Within RPBE//rev-vdW-DF2, the reaction AlH(MeCp)* → AlH* + (MeCp)* on Al-terminated D023-ZrAl3(110) (remark: this method puts whole depositions too far uphill) is found to have a reaction energy with each species adsorbed separately of 0.16 eV.